First-principles data

- LaGaAsF in P4/nmm, tetragonal: optB88-vdW density of states within about 0.2 eV of the Fermi level 0.481 states/eV per atom